formula & space group & case & theory & remark & result \\
\hline
Ta4Nb5Rh & P4/mmm & - & GGA-PBEsol & without LO-TO splitting & maximum zone-center phonon frequency (no LO-TO splitting) 211 cm⁻¹ \\
Co₂PdPtNi₅ & Cm & - & GGA-PBEsol & - & mixing energy relative to Co₂Pt₂Ni₅ and Co₂Pd₂Ni₅ in the C2/m structure -1.682 meV/atom; Poisson's ratio (Voigt–Reuss–Hill average) 0.305; longitudinal sound velocity v_l (polycrystalline) 5.671 km s⁻¹; aggregate shear-wave velocity V_S 3.002 km s⁻¹; Debye temperature Θ_D from the average sound velocity 442.6 K \\
NiCu₇Zn₄ & P1̄ & substitutional Fe impurity at the Cu site (Fe_Cu) (next to 7 Cu, 2 Ni and 3 Zn), 1 in 14 & r2SCAN+rVV10 & doubtful: it includes the strain energy of another functional's geometry & energy of substitution 0.43 eV \\
Bi₂SeSCl₂ & Pmc2₁ & - & LDA & doubtful: it includes the strain energy of another functional's geometry & formation energy -0.76 eV/atom \\